Computed values

Task: estimate the HSE06 on r2SCAN geometries result for a Ga atom (bonded to 5 O; 3.51 Å from the defect) at an O vacancy (charge 0; the missing O was bonded to 1 In, 1 Ga and 2 Zn; nearest metals Zn at 2.1 Å, Ga at 2.2 Å, In at 2.3 Å, Zn at 2.4 Å and Zn at 3.0 Å) in reduced-density amorphous InGaZnO4 (ρ = 4.75 g cm⁻³) (remark: such values missed their lab check; a learned potential made the glass).
Answer: ⁷¹Ga quadrupole coupling constant (C_Q) 17.2 MHz